Calculated properties

CsH2AsO4 (Fdd2) by r2SCAN => bulk/shear modulus ratio 2.53, longitudinal acoustic velocity 3.17 km/s, transverse sound velocity 1.62 km/s, Debye-averaged speed of sound 1.81 km/s, θD 214 K, κ_min 0.56 W m-1 K-1
hexagonal AsGe2Ru3Sc3 (P-62m) by r2SCAN (remark: metallic, and in good metals electrons carry most of the heat) => bulk/shear modulus ratio 1.73, longitudinal acoustic velocity 6.19 km/s, transverse sound velocity 3.54 km/s, Debye-averaged speed of sound 3.93 km/s, θD 462 K, κ_min 1.2 W m-1 K-1
NH4V3O7 (P-1) by r²SCAN+U+rVV10 => bulk/shear modulus ratio 1.91, longitudinal acoustic velocity 6.44 km/s, transverse sound velocity 3.58 km/s, Debye-averaged speed of sound 3.98 km/s, θD 557 K, κ_min 1.7 W m-1 K-1
tetragonal BCTh (P4122) by r2SCAN (remark: metallic, and in good metals electrons carry most of the heat) => bulk/shear modulus ratio 1.74, longitudinal acoustic velocity 5.04 km/s, transverse sound velocity 2.88 km/s, Debye-averaged speed of sound 3.20 km/s, θD 384 K, κ_min 0.98 W m-1 K-1
cubic AlAuCuSc (F-43m) by r2SCAN (remark: metallic, and in good metals electrons carry most of the heat) => bulk/shear modulus ratio 3.64, longitudinal acoustic velocity 4.47 km/s, transverse sound velocity 2.01 km/s, Debye-averaged speed of sound 2.26 km/s, θD 267 K, κ_min 0.74 W m-1 K-1
hexagonal Al2LaRh3 (P6/mmm) by r2SCAN (remark: metallic, and in good metals electrons carry most of the heat) => bulk/shear modulus ratio 1.98, longitudinal acoustic velocity 5.54 km/s, transverse sound velocity 3.04 km/s, Debye-averaged speed of sound 3.39 km/s, θD 389 K, κ_min 0.96 W m-1 K-1
orthorhombic In4LaPd2Sr (Amm2) by r2SCAN (remark: metallic, and in good metals electrons carry most of the heat) => bulk/shear modulus ratio 2.55, longitudinal acoustic velocity 3.57 km/s, transverse sound velocity 1.81 km/s, Debye-averaged speed of sound 2.03 km/s, θD 209 K, κ_min 0.48 W m-1 K-1
cubic CoInZnZr (F-43m) by r2SCAN => bulk/shear modulus ratio 2.30, longitudinal acoustic velocity 4.64 km/s, transverse sound velocity 2.43 km/s, Debye-averaged speed of sound 2.72 km/s, θD 318 K, κ_min 0.82 W m-1 K-1
β-CdIn2Se4 (I-4) by r²SCAN+rVV10 => bulk/shear modulus ratio 2.07, longitudinal acoustic velocity 3.17 km/s, transverse sound velocity 1.72 km/s, Debye-averaged speed of sound 1.92 km/s, θD 187 K, κ_min 0.39 W m-1 K-1
Pb4Zr3TiO12 (P1) by r2SCAN => bulk/shear modulus ratio 2.38, longitudinal acoustic velocity 4.11 km/s, transverse sound velocity 2.13 km/s, Debye-averaged speed of sound 2.39 km/s, θD 294 K, κ_min 0.80 W m-1 K-1
tetragonal Ca2GeMgN (P4/mmm) by r2SCAN (remark: metallic, and in good metals electrons carry most of the heat) => bulk/shear modulus ratio 1.29, longitudinal acoustic velocity 6.49 km/s, transverse sound velocity 4.01 km/s, Debye-averaged speed of sound 4.42 km/s, θD 487 K, κ_min 1.1 W m-1 K-1
orthorhombic GaRb3Sb2 (Ibam) by r²SCAN+rVV10 => bulk/shear modulus ratio 1.78, longitudinal acoustic velocity 2.57 km/s, transverse sound velocity 1.46 km/s, Debye-averaged speed of sound 1.62 km/s, θD 141 K, κ_min 0.26 W m-1 K-1
orthorhombic BaGa3Pd (Cmcm) by r2SCAN (remark: metallic, and in good metals electrons carry most of the heat) => bulk/shear modulus ratio 1.82, longitudinal acoustic velocity 4.07 km/s, transverse sound velocity 2.29 km/s, Debye-averaged speed of sound 2.55 km/s, θD 272 K, κ_min 0.62 W m-1 K-1
orthorhombic Ir2RhSr2 (Immm) by r2SCAN (remark: metallic, and in good metals electrons carry most of the heat) => bulk/shear modulus ratio 2.38, longitudinal acoustic velocity 4.00 km/s, transverse sound velocity 2.08 km/s, Debye-averaged speed of sound 2.33 km/s, θD 245 K, κ_min 0.57 W m-1 K-1
tetragonal Rh3RuSi4Y2 (P-4m2) by r2SCAN (remark: metallic, and in good metals electrons carry most of the heat) => bulk/shear modulus ratio 1.68, longitudinal acoustic velocity 6.44 km/s, transverse sound velocity 3.71 km/s, Debye-averaged speed of sound 4.12 km/s, θD 483 K, κ_min 1.2 W m-1 K-1
trigonal AlBaF6In (P3m1) by r2SCAN => bulk/shear modulus ratio 2.49, longitudinal acoustic velocity 3.86 km/s, transverse sound velocity 1.98 km/s, Debye-averaged speed of sound 2.21 km/s, θD 270 K, κ_min 0.73 W m-1 K-1
monoclinic CuO6SeZn2 (C2/c) by r2SCAN => bulk/shear modulus ratio 2.98, longitudinal acoustic velocity 6.30 km/s, transverse sound velocity 3.03 km/s, Debye-averaged speed of sound 3.41 km/s, θD 462 K, κ_min 1.4 W m-1 K-1
rhombohedral F6ReZn (R-3) by r2SCAN => bulk/shear modulus ratio 1.19, longitudinal acoustic velocity 3.24 km/s, transverse sound velocity 2.04 km/s, Debye-averaged speed of sound 2.25 km/s, θD 285 K, κ_min 0.74 W m-1 K-1
orthorhombic CoGe2La (Cmcm) by r2SCAN (remark: metallic, and in good metals electrons carry most of the heat) => bulk/shear modulus ratio 1.73, longitudinal acoustic velocity 4.75 km/s, transverse sound velocity 2.71 km/s, Debye-averaged speed of sound 3.02 km/s, θD 334 K, κ_min 0.78 W m-1 K-1
orthorhombic BaCdO2 (Pnma) by r2SCAN => bulk/shear modulus ratio 2.32, longitudinal acoustic velocity 4.61 km/s, transverse sound velocity 2.41 km/s, Debye-averaged speed of sound 2.70 km/s, θD 313 K, κ_min 0.80 W m-1 K-1
SmCoB5O10 (P21/c) by r²SCAN+U => bulk/shear modulus ratio 2.15, longitudinal acoustic velocity 7.65 km/s, transverse sound velocity 4.10 km/s, Debye-averaged speed of sound 4.58 km/s, θD 654 K, κ_min 2.0 W m-1 K-1
trigonal ordered WTe0.5Se1.5 (P3m1) by r²SCAN+rVV10 => bulk/shear modulus ratio 1.33, longitudinal acoustic velocity 3.27 km/s, transverse sound velocity 2.00 km/s, Debye-averaged speed of sound 2.21 km/s, θD 236 K, κ_min 0.52 W m-1 K-1
hexagonal Ca2Pt6Si3 (P-62m) by r2SCAN (remark: metallic, and in good metals electrons carry most of the heat) => bulk/shear modulus ratio 3.12, longitudinal acoustic velocity 4.28 km/s, transverse sound velocity 2.03 km/s, Debye-averaged speed of sound 2.28 km/s, θD 261 K, κ_min 0.69 W m-1 K-1
rhombohedral Cl8Mg3Mn (R-3m) by r²SCAN+U+rVV10 => bulk/shear modulus ratio 1.75, longitudinal acoustic velocity 4.06 km/s, transverse sound velocity 2.31 km/s, Debye-averaged speed of sound 2.57 km/s, θD 272 K, κ_min 0.61 W m-1 K-1
NiZn2In (Cmcm) by r2SCAN (remark: metallic, and in good metals electrons carry most of the heat) => bulk/shear modulus ratio 2.65, longitudinal acoustic velocity 4.05 km/s, transverse sound velocity 2.03 km/s, Debye-averaged speed of sound 2.27 km/s, θD 270 K, κ_min 0.72 W m-1 K-1
rhombohedral AsLa8S3Se4 (R-3m) by r²SCAN+rVV10 (remark: metallic, and in good metals electrons carry most of the heat) => bulk/shear modulus ratio 1.90, longitudinal acoustic velocity 4.67 km/s, transverse sound velocity 2.60 km/s, Debye-averaged speed of sound 2.89 km/s, θD 286 K, κ_min 0.61 W m-1 K-1
Na3SbTe3 (P213) by r²SCAN+rVV10 => bulk/shear modulus ratio 1.90, longitudinal acoustic velocity 2.67 km/s, transverse sound velocity 1.49 km/s, Debye-averaged speed of sound 1.65 km/s, θD 157 K, κ_min 0.32 W m-1 K-1
tetragonal In3RuSc4 (P4/mmm) by r2SCAN (remark: metallic, and in good metals electrons carry most of the heat) => bulk/shear modulus ratio 2.16, longitudinal acoustic velocity 4.67 km/s, transverse sound velocity 2.50 km/s, Debye-averaged speed of sound 2.79 km/s, θD 302 K, κ_min 0.71 W m-1 K-1
Nb4P2S21 (C2) by r²SCAN+rVV10 => bulk/shear modulus ratio 2.21, longitudinal acoustic velocity 3.34 km/s, transverse sound velocity 1.77 km/s, Debye-averaged speed of sound 1.98 km/s, θD 207 K, κ_min 0.47 W m-1 K-1
monoclinic F3Ni (C2/m) by r²SCAN+U+rVV10 => bulk/shear modulus ratio 1.92, longitudinal acoustic velocity 3.96 km/s, transverse sound velocity 2.19 km/s, Debye-averaged speed of sound 2.44 km/s, θD 322 K, κ_min 0.91 W m-1 K-1
ZrNb2Ge (Cmcm) by r2SCAN (remark: metallic, and in good metals electrons carry most of the heat) => bulk/shear modulus ratio 2.47, longitudinal acoustic velocity 5.55 km/s, transverse sound velocity 2.85 km/s, Debye-averaged speed of sound 3.19 km/s, θD 359 K, κ_min 0.89 W m-1 K-1
monoclinic Bi4Mg2Sr3 (C2/m) by r²SCAN+rVV10 (remark: metallic, and in good metals electrons carry most of the heat) => bulk/shear modulus ratio 1.69, longitudinal acoustic velocity 3.11 km/s, transverse sound velocity 1.79 km/s, Debye-averaged speed of sound 1.98 km/s, θD 184 K, κ_min 0.36 W m-1 K-1